First-principles data

| Compound | Symmetry | Case | Theory | Result |
|---|---|---|---|---|
| ScInGa2N4 | C2/m | - | r2SCAN meta-GGA | unit-cell parameter a 10.31 Å; b-axis lattice constant 3.134 Å; c-axis lattice parameter 5.372 Å; calculated density 6.902 g/cm3; average nearest-neighbour interatomic distance 2.160 Å; angle between the a and c axes of the conventional cell 100.0 ° |
| SrNi2ZnF8 | Cmmm | O substituting for F (next to 2 Ni and 1 Zn), 1 in 32 | HSE06 hybrid DFT | unit-cell parameter a 6.843 Å; b-axis lattice constant 7.083 Å; c-axis lattice parameter 6.556 Å; average of the 3 shortest interatomic distances from the doping site 2.057 Å; change in cell volume per atom 0.066 % |